baddeleyite-type HfO<sub>2</sub>, sulfur-vacancy pair (S<sub>O</sub>–v<sub>O</sub>), charge +1, spin 1/2, on the O site with 3 Hf at a mean 2.08 Å and the O site with 3 Hf at a mean 2.08 Å, about C1 symmetry, nucleus: Hf with 6 O at 2.04 to 2.22 Å, with the most spin by r2SCAN on HSE06 geometries (remark: hardly checked against measurements for such a metal; the orbital term is left out, and may be large; the isotropic part lacks core polarization) -> isotropic component of the ¹⁷⁷Hf hyperfine tensor 88.3 MHz, dipolar ¹⁷⁷Hf hyperfine coupling constant T (A∥ = a<sub>iso</sub> + 2T) 10.4 MHz